| Formula | Space group | Case | Functional | Remark | Result |
|---|---|---|---|---|---|
| InAuMg2 | Pmm2 | +2% biaxial strain in the (010) plane, other dimensions held | PET-OMat-S (machine-learned potential) | - | energy relative to the unstrained cell 5.264 meV/atom; mean in-plane stress, positive in tension 1.886 GPa |
| HfTe2 | P-3m1 | - | PBE+D3(BJ) | - | volume 29 Å³/atom |
| AlSc4Y2N7 | I4mm | - | DFT-PBEsol | - | density 4.816 g/cm³; mean distance to the nearest neighbour 2.157 Å; lattice constant a 3.237 Å; lattice constant c 31.77 Å; mean distance from the Al site to its 6 nearest neighbours 2.214 Å |
| NiPdCoFe | Pmmm | - | DFT-PBEsol | - | volume 12 Å³/atom |
| ordered Ge0.25Si0.75O2 | C2 | -1% biaxial strain in the (001) plane | MACE-MPA-0+D3(BJ) (machine-learned potential) | - | volume 14 Å³/atom |
| SnTiNi4O8 | F-43m | - | DFT-PBEsol | not the ground state | density 5.977 g/cm³; mean distance to the nearest neighbour 1.945 Å; lattice constant a 8.379 Å; mean distance from the Sn site to its 4 nearest neighbours 1.983 Å |
| ZnSn3O4 | Pmm2 | -0.75% biaxial strain in the (001) plane | PBE+D3(BJ) | without LO-TO splitting | top optical phonon 549 cm-1 |
| orthorhombic ScLaO3 | - | -1% biaxial strain in the (001) plane | DFT-PBE | - | hole mass (harmonic mean over directions) 1.003 m_e |